m-hafnium dioxide, tungsten–strontium complex (W(Hf)–Sr(Hf)), charge -1, spin 1/2, about C1 symmetry, nucleus: W with 7 O at 1.88 to 2.23 Å, part of the defect and with the most spin
functional: PBEsol on HSE06 geometries
site spin magnetisation (Voronoi-cell integration): 0.661 electrons

tetragonal (P42/nmc) HfO2 with Al on 3.12% of the cation sites and H on 1.56% of the anion sites, stress-free, one quasi-random Hf31AlO63H cell
functional: r2SCAN+rVV10
remark: not checked against measurements; the tetragonal cell is distorted, and is tetragonal only on average
minimum pseudocubic lattice parameter: 5.041 Å
intermediate pseudo-cubic cell parameter: 5.064 Å
largest pseudocubic lattice parameter: 5.196 Å

alpha-quartz SiO2 (P3221), P on Si's site next to S on O's site, charge 0, spin 1/2, about C1 symmetry, nucleus: O with 1 P at 1.59 Å and 1 Si at 1.63 Å, 1.59 Å from the atom with the most spin
functional: HSE
remark: this charge is never the stable one
¹⁷O principal hyperfine coupling constant (smallest in magnitude): -18.3 MHz
¹⁷O principal hyperfine coupling constant (middle by magnitude): -19.2 MHz
¹⁷O HFC principal value Aii (greatest in magnitude): -25.5 MHz
core-polarization contribution to the ¹⁷O isotropic hyperfine coupling constant: 0.54 MHz

a free-standing (100) film of 6 cation layers cut from non-polar orthorhombic (Pbcn) Hf0.5Zr0.5O2, indexed on a 4.9 × 5.7 × 5.2 Å cell, Hf and Zr in alternate planes, at -3% biaxial strain, bare
functional: r2SCAN+rVV10
remark: not checked against measurements; it may have no barrier to the lower form; only metastable; the k-mesh can miss a band edge
depth of the bulk conduction band minimum below the higher of the two surface vacuum levels: 2.82 eV
electron affinity measured from the bulk EC to the lower of the two surface vacuum levels: 2.56 eV

amorphous InGaZnO4, O atom (bonded to 1 In, 1 Ga and 1 Zn; to 2 Ga and 1 Zn without the defect; 2.79 Å from the defect) at interstitial H (charge +1; as a hydroxyl; nearest metals Ga at 2.3 Å, In at 2.5 Å, Zn at 2.5 Å, In at 2.8 Å and In at 3.4 Å)
functional: r²SCAN
remark: not checked against measurements; a learned potential made the glass; includes a lasting rearrangement of the glass; without the cell's charged background, about 0.2 eV higher per unit of positive charge; with the core hole its sign may differ
initial-state O 1s binding energy relative to the average for oxygen in the defect-free film: -0.54 eV
initial-state O 1s core-level shift (CLS) from the same atom's binding energy in the pristine structure: -0.39 eV

H abstraction from NH3* forming NH2* and H* on Mo(110) functionalized with 1.7 acac per nm², 1.75 nm² cell, acac: acetylacetonate
functional: rev-vdW-DF2
remark: this method missed its lab check on clean surfaces' barriers; the search may have missed a lower arrangement of the layer; any barrier to entering the layer is left out
transition-state level on the energy profile, with the gas-phase reactant as zero: -0.24 eV

rhombohedral molybdenum(IV) sulfide, iodine at the sulfur position, site 3a, first coordination shell 3 × Mo, average site–Mo distance 2.40 Å
functional: r2SCAN+rVV10
remark: the spin is unsure
unpaired-electron count n_unp at a net charge of +1: 0.0
unpaired-electron count n_unp at a net charge of 0: 1
unpaired-electron count n_unp at a net charge of -1: 2
local magnetic moment on the I atom in charge state 0, within its PAW sphere: 0.05 μB
local magnetic moment on the I atom in charge state -1, within its PAW sphere: 0.09 μB

fully strained AlAs on (001) GaAs, Ga atom (bonded to 4 As at 2.46 Å; 7.8 Å into the GaAs from the interface) in a stack
functional: HSE06 ΔSCF
remark: atoms' shifts narrowly missed their lab check; one small model of the interface
Ga 2p CLS vs. mean BE inside GaAs: 0.00 eV

alpha-aluminium oxide, silicon–carbon complex (Si(Al)–C(O)), charge +1, spin 1, about C1 symmetry, nucleus: Al with 5 O at 1.83 to 2.03 Å and 1 C at 2.14 Å, 2.14 Å from the atom with the most spin
functional: PBEsol on HSE06 geometries
remark: the isotropic part lacks core polarization
isotropic ²⁷Al HFCC: 19.1 MHz
²⁷Al anisotropic hyperfine constant b (A∥ = a + 2b): 3.91 MHz

reaction AlH3(N(CH3)3)* → AlH2(N(CH3)3)* + H* on Al/Ni-terminated NiAl(110) precovered with 2.1 PF3 per nm², simulation cell of 0.94 nm² in the surface plane
functional: rev-vdW-DF2
Al-H bond length in the transition state (breaking bond): 2.22 Å
imaginary frequency of the transition state (magnitude, rigid slab): 266 cm^-1
net adsorbate charge at the transition state from Bader analysis: 0.31 e
ΔZPE‡ (forward): -0.02 eV

a-HfO2-coated a-Al2O3, O atom (bonded to 4 Hf at 2.00 to 2.37 Å; 2.2 Å from the defect's centre; 2.2 Å into the amorphous HfO2 from the interface) at an O vacancy (charge 0; 0.5 Å into the amorphous HfO2 from the interface) in a stack
functional: r2SCAN ΔSCF on HSE06 geometries
remark: atoms' shifts narrowly missed their lab check; one small model of the interface
O 1s binding energy shift relative to the average inside the defect-free amorphous HfO2: 0.81 eV

2H-MoSe2 (P63/mmc) with I on 2.08% of the Se sites (6.7×10²⁰ cm⁻³), bulk layered crystal, periodic array of neutral dopants, at the undoped r2SCAN+rVV10 lattice, no spin-orbit coupling
functional: TASK on r2SCAN+rVV10 geometries
remark: not checked against measurements; its carriers are neither clearly free nor bound
calculated centre of gravity of the majority-spin impurity band in the band gap above the top of the valence band: 1.18 eV
calculated offset from the valence band maximum to the bottom of the majority-spin in-gap dopant band: 0.97 eV
calculated upper edge of the majority-spin impurity band in the gap, measured from the valence band maximum: 1.29 eV
occupancy of the majority-spin in-gap impurity band: 45 %
I character of the majority-spin in-gap impurity band: 8 %
degree of localisation of the majority-spin in-gap impurity band on the atoms neighbouring I: 54 %

IrF6* → IrF5* + F* on Ir(211) precovered with 3.7 Al/nm², simulation cell of 1.09 nm² in the surface plane
functional: harmonic transition-state theory on r2SCAN+rVV10//rev-vdW-DF2
remark: the same calculation in rev-vdW-DF2 missed its lab check on clean surfaces' barriers; the surface itself rearranges; it may split as it lands; may be too fast, as any rise to the separated fragments isn't counted
log10 of the forward rate constant in s⁻¹ at 200 °C: 12.0
log10 of the forward rate constant in s⁻¹ at 300 °C: 12.1
log10 of the forward rate constant in s⁻¹ at 400 °C: 12.1

clean NiSi(010) (Pnma setting, b the shortest axis), Br atom (in Br3Ti; bonded to Ti, and to Si of the surface) of reacted TiBr4 (split into Br3Ti (on Ni and Si) and Br (on Si)), θ = 0.89 nm⁻²
functional: r2SCAN+rVV10
remark: the thin slab distorts; the surface is metastable, as it has a lower form; other products may be lower
length of the Br–Ti bond: 2.72 Å
adsorbate–substrate bond distance d(Br–Si): 2.46 Å
height z (z = 0 at the top heavy atom of the adsorbate-free surface): 2.2 Å

dimerized Ge(100)-(2×1) slab with one Ge–SH and one Ge–H bond per dimer (all Ge–SH on the same side of the row), band of the bend of GeH bonded to three Ge (2 modes per cell) at the reacting site before the step S-H* + MoO2Cl2 → S-MoO2Cl* + HCl, lateral cell size 1.3 nm²
functional: r2SCAN+rVV10
harmonic wavenumber of the lowest mode in the band: 540 cm^-1
highest harmonic normal-mode frequency within the band: 556 cm^-1

GaN(0001) at θ(F) = 0.75 ML with respect to top-layer Ga, ligand transfer F* + Si(CH3)4 → CH3* + SiF(CH3)3, which hands CH3 to a top Ga atom (originally bonded to 3 N and 3 F), lateral cell area of 1.40 nm²
functional: HSE06-D3(BJ)//r2SCAN+rVV10
remark: not checked against measurements; the polar slab has an unscreened field
energy of the lowest-energy bound state located relative to the separated reactants: -2.36 eV

zincite (zinc monoxide), sulfur–sodium complex (S(O)–Na(Zn)), charge 0, spin 1/2, about C3v symmetry, nucleus: S with 3 Zn at 2.28 Å and 1 Na at 2.60 Å, part of the defect and with the most spin
functional: HSE
remark: this charge is never the stable one; the isotropic part lacks core polarization
³³S Fermi contact hyperfine coupling: 12.9 MHz
b(³³S) [A∥ = a + 2b]: 65.7 MHz

amorphous oxide of In and Zn in the atomic ratio 1:3, O atom (bonded to 4 In; 3.36 Å from the defect) at interstitial H (charge -1; as H on metal; nearest metals Zn at 1.7 Å, In at 1.9 Å, Zn at 2.2 Å, In at 2.5 Å and Zn at 2.9 Å)
functional: HSE06 on r2SCAN geometries
remark: such values missed their lab check; a learned potential made the glass; usually not the lowest form at this charge
¹⁷O quadrupolar coupling constant C_Q: 2.20 MHz

V_O defect in the interface region of a-Al2O3 on a-SiO2, 6.1 Å into the amorphous SiO2 from interface 1, total charge 0, reaction: among the atoms of Si-Si + a free H atom, a step that forms Si-H
functional: r2SCAN+rVV10
remark: one path at one site in one model; a more direct path may be much lower; may include a change elsewhere in the stack; not checked against measurements
ETS − E(neutral site) − E(free H atom): -0.12 eV

bare β-Ga2O3(010), surface Ga atom (bonded to 5 O, and to F of the adsorbate; 1.6 Å below the adsorbate-free surface's top heavy atom) beside reacted NF3 (split into NO (with O from the slab, with no bond to the surface) and 3 × F (on Ga)), coverage 0.73 per nm²
functional: r2SCAN ΔSCF on r2SCAN+rVV10 geometries
remark: its lab check passed, but had no case like this; the surface is metastable, as it has a lower form; its calibration, in a metal, may not carry over; other products may be lower
Ga 2p3/2 core-level binding energy (CLBE, from the surface's pre-adsorption vacuum level, aligned to one measured peak): 1123.64 eV

carbon (Fd-3m), hydrogen–magnesium complex (H(i)–Mg(C)), net magnetization 2 μB (q = +1), 1 μB (q = 0)
functional: DD-r2SCAN
remark: such values missed their lab check
vertical emission energy for radiative capture of an electron by the defect in charge state +1: 4.09 eV
vertical defect-to-conduction-band transition energy, initial charge 0: 4.46 eV
vertical transition energy for radiative hole capture, initial charge state 0: 1.13 eV
vertical excitation energy from the VBM to the defect level, initial charge state +1: 1.50 eV

amorphous oxide of Ga and Zn in the atomic ratio 1:5, O atom (bonded to 1 Ga and 2 Zn; to 1 Ga and 3 Zn without the defect; 1.77 Å from the defect) at an O vacancy (charge +2; the missing O was bonded to 1 Ga and 2 Zn; nearest metals Ga at 1.8 Å, Zn at 2.1 Å, Zn at 2.5 Å, Zn at 3.2 Å and Zn at 3.6 Å)
functional: r²SCAN
remark: such values missed their lab check; a learned potential made the glass
¹⁷O quadrupolar coupling constant C_Q: 5.88 MHz
quadrupole asymmetry parameter η: 0.23

β-Si3N4(0001) with surface densities of 6.0 nm⁻² for NH2 and 6.0 nm⁻² for NH, band of the N-H stretch of hydrogen-bonded NH bonded to two B and Si (one mode per cell) at the reacting site after the step N-H* + B2H6 → N-B2H5* + H2, lateral cell size 1.5 nm²
functional: GGA-PBEsol
remark: such values missed their lab check in r2SCAN+rVV10; the product may have lower forms
harmonic vibrational wavenumber ν̃: 2919 cm^-1

amorphous oxide of In and Ga in the atomic ratio 2:1, O atom (bonded to 3 In; 3.56 Å from the defect) at an O vacancy (charge 0; the missing O was bonded to 2 In and 1 Ga; nearest metals Ga at 1.5 Å, In at 1.9 Å, In at 2.4 Å, In at 3.2 Å and Ga at 3.3 Å)
functional: r²SCAN
remark: such values missed their lab check; a learned potential made the glass
¹⁷O quadrupolar coupling constant C_Q: 6.29 MHz
quadrupole asymmetry parameter η: 0.23

neutral aqueous hydrolysis of SiF3–NHBH2 (a cluster mimicking SiBN) at the Si–N bond, +3 explicit H2O, pure H2O, associative
functional: PBE0-D3(BJ)/SMD//B3LYP-D4
remark: this method missed its lab check; no saddle was found, so a constrained structure stands in for it; in ωB97M-V/SMD it lies below a neighboring minimum, so is no barrier from that side
Gibbs energy of activation Δ‡G for TS1 measured from the isolated reactants (formation of the Si-O bond, 25 °C): 22.1 kJ mol⁻¹

interstitial N at the Σ5 (310)[001] symmetric tilt grain boundary in θ-CuAl2, 2.2 solute atoms/nm²
functional: LAK + Landauer transport
remark: the same calculation in r2SCAN missed its lab check on pure metals' clean boundaries; may include another fault beside the boundary; may not be converged
impurity-induced excess boundary resistance (resistance × area): 0.355 fΩ m²
RA product: 0.879 fΩ m²
average probability of electron reflection: 44.4 %
Landauer G/A: 0.5049 ×10¹⁵ S/m²

niobium diboride (P6/mmm), vacancy-assisted iridium migration, substituting for Nb, as a complex with a vacant Nb site
functional: r²SCAN
QTAIM charge of Ir in the ground-state configuration: -0.28 e
magnetic moment of the iridium atom in the minimum-energy configuration: 0 μB
relaxation volume in the lowest-energy state: -2.8 Å³
nearest iridium-boron separation in the lowest-energy state: 2.12 Å

gaseous Ga(CH3C(O)O)(CH3)2
functional: ωB97X-D3(BJ)
μ_tot: 0.77 D

monoclinic ZrO2 (P21/c), Ga on Zr's site, charge +2, spin 3/2, about C1 symmetry, nucleus: O with 1 Ga at 2.17 Å and 2 Zr at 2.29 to 2.36 Å, with the most spin
functional: r2SCAN on HSE06 geometries
remark: a lower, rearranged state exists
¹⁷O CQ: -12.5 MHz
site spin magnetisation (Voronoi-cell integration): 0.865 electrons

disilicon dinitride oxide (Cmc2_1), manganese at the silicon position, charge -1, spin 2, about C1 symmetry, nucleus: Si with 1 O at 1.63 Å and 3 N at 1.68 to 1.73 Å, 2.96 Å from the atom with the most spin
functional: DD-PBE0 on HSE06 geometries
remark: the isotropic part lacks core polarization
isotropic hyperfine constant a(²⁹Si): -4.70 MHz
²⁹Si anisotropic HFCC A_aniso (A∥ = A_iso + 2A_aniso): -0.65 MHz

amorphous oxide of Ga and Zn in the atomic ratio 5:1, O atom (neighbours Ga at 1.81 Å (which has 4 O), Ga at 1.87 Å (3 O), Ga at 2.12 Å (5 O); 3.41 Å from the defect) at an O vacancy holding one H (charge 0; as H on metal; the missing O was bonded to 2 Ga and 2 Zn; nearest metals Zn at 1.8 Å, Ga at 1.9 Å, Ga at 2.0 Å, Zn at 2.2 Å and Ga at 3.3 Å)
functional: r²SCAN
remark: not checked against measurements; a learned potential made the glass; it may ionize in a larger cell; this form is never the stable one in HSE06
A_iso(¹⁷O): -98.0 MHz
principal ¹⁷O hyperfine coupling constant of smallest magnitude: -89.0 MHz
intermediate-magnitude ¹⁷O A-tensor principal component: -90.0 MHz
largest-magnitude principal component of the oxygen-17 hyperfine interaction: -114 MHz

bilayer GaS (parallel orientation) at sliding coordinate 0.5 (0 = AbbA BccB, 1 = AbbA CaaC), under 4 GPa of vertical compressive stress, atomic planes lettered upward, capitals mark anions
functional: DFT-LDA
remark: not checked against measurements
relative enthalpy (energy) w.r.t. the AbbA BccB stacking configuration: 45.78 meV per unit cell
van der Waals gap (distance between facing atomic planes): 2.730 Å